{"formula": "bare m-ZrO2(-111) with adsorbed O3", "case": "0.75 intact molecules per nm²", "xc": "r²SCAN+rVV10", "shortest bond from adsorbate O to surface Zr [angstrom]": 2.25, "shortest adsorbate O–surface O bond length [angstrom]": 1.46, "largest Δr(O–O) upon adsorption [angstrom]": 0.197}